Calculations on MgZnCd2Te4 (Cm) (+3% biaxial strain in the (010) plane) with DFT (PBEsol) yield a strain energy Es of 12.65 meV atom⁻¹ and a mean in-plane normal stress in the tension-positive convention of 2.072 GPa. With DFT-LDA, we obtain for ordered In0.5Al0.5Sb (R3m) (-1.5% biaxial strain in the (0001) plane) a strain energy Es of 4.821 meV atom⁻¹ and a mean in-plane normal stress in the tension-positive convention of -1.690 GPa.